Computed values

Task: estimate the DFT (r2SCAN) result for the Σ3 (111)[11̄0] symmetric tilt CSL boundary in CsCl-type RuAl with Al substituted by Ge (solute on the most highly compressed Al site, 0.62 nm² of boundary per solute atom) (remark: not checked against measurements).
Answer: solute segregation energy, referenced to a substitutional site in bulk RuAl (negative values favour segregation) -0.01 eV

Task: estimate the DFT (r2SCAN) result for Si_Ru at the RuAl(110)/α-quartz SiO₂(0001) coincidence interface with O-terminated SiO₂ (most compressed Ru site substituted (one solute per 1.26 nm²), 10:6 commensurate cells, misorientation 0°, SiO₂ strains 1.1% and -1%) (remark: not checked against measurements; an idealized interface, with no sites tried inside the SiO2; the partner has distorted; may not be fully relaxed; the host has moments that may be an artifact; the interface was relaxed in a higher electronic state).
Answer: solute segregation energy, referenced to a substitutional site in bulk RuAl (negative values favour segregation) -0.78 eV